Computed values

single-silanol-terminated (101) surface of α-cristobalite SiO2 with a hydroxyl density of 4.9 nm⁻², etch step (*O)3HfF + HCl(g) → (*O)2HfClF···*OH (HCl adding across the Hf-O back bond; Hf in place of the reacting Si atom), 1.63 nm² cell | r2SCAN+rVV10 (remark: charges from the smooth valence density) | total QTAIM charge of the gas-derived atoms at the transition state: -0.02 e | Bader charge summed over all atoms from the incoming gas in the adsorbed-product configuration: 0.01 e